Simulation summary

r2SCAN+rVV10 gives a free-standing (001) film of 8 cation layers cut from polar orthorhombic (Pca21) HfO2 (polar axis c, with 1 × (F⁻ added on the positive face and O replaced by F on the negative face) per 26 Å² cell) (remark: not checked against measurements) an in-plane surface stress τ in the direction of the 5.01 Å cell vector (positive in tension) of 2.02 N/m, an in-plane surface stress normal to the 5.01 Å lattice vector (positive = tensile) of -0.49 N/m and a magnitude of the surface stress fxy (x along the 5.01 Å cell edge) of 2.57 N/m.